DFT results

With r²SCAN, we obtain for a Zn atom (bonded to 5 O; 3.56 Å from the defect) at an O vacancy holding one H (charge -1; as H on metal; the missing O was bonded to 2 In, 1 Ga and 1 Zn; nearest metals Zn at 1.7 Å, Ga at 1.7 Å, In at 2.0 Å, In at 2.3 Å and Zn at 3.2 Å) in amorphous InGaZnO4 quenched at 3 K/ps (remark: not checked against measurements; a learned potential made the glass; it may ionize in a larger cell; metals trap two of the electrons, and in HSE06 such forms are almost never as stable as charge +1; without the cell's charged background, about 0.2 eV higher per unit of positive charge; with the core hole its sign may differ) an initial-state Zn 1s core-level binding energy shift relative to the Zn average in the defect-free film of -0.27 eV and a Zn 1s BE shift (initial state only, same atom, defective minus pristine) of -0.25 eV. With r²SCAN+rVV10, we obtain for a Ga atom (bonded to 3 Cl, and to Ir of the surface) of intact adsorbed GaCl3 on bare Ir(111) (coverage 0.98 per nm²) (remark: at best metastable, as a reacted form is lower) a Ga-Cl bond length (min) of 2.13 angstrom, a distance from Ga to its farthest bonded Cl neighbor of 2.37 angstrom, an adsorbate–surface Ga–Ir bond length of 2.41 angstrom and a height relative to the topmost heavy atom of the surface before adsorption of 2.4 angstrom. Calculations on the reaction O-H* + MoO2Cl2 → O-MoO2Cl* + HCl (first ligand exchange) on Si(111), with one OH on each top Si atom (lateral cell area of 1.15 nm²) with r²SCAN+rVV10 yield a transition-state interatomic distance of the H–Cl bond made in the reaction of 1.45 angstrom, a transition-state interatomic distance of the Mo–O bond made in the reaction of 1.97 angstrom, a R(O-H) in the transition-state geometry, bond broken of 1.36 angstrom, a R(Mo-Cl) in the transition-state geometry, bond broken of 2.64 angstrom and a minimum possible magnitude of the imaginary frequency at the saddle point of 712 cm⁻¹. With r²SCAN+rVV10//rev-vdW-DF2, we obtain for the reaction Ru(Me-amd)2(CO)2(g) + 6 Al(C2H5)3(g) → RuAl6(s) + 2 CH3CHNCH3(g) + 13 C2H4(g) + 6 C2H6(g) + 2 CO(g) + 2 NH3(g) (Me-amd: N,N'-dimethylacetamidinate) (remark: this method missed its lab check, putting depositions too far uphill) an electronic energy change of the reaction, ΔE of 6.20 eV, a ΔG_rxn (200 °C, each gas at 1 bar) of -5.99 eV, a ΔG_rxn (300 °C, each gas at 1 bar) of -8.34 eV and a ΔG_rxn (400 °C, each gas at 1 bar) of -10.62 eV.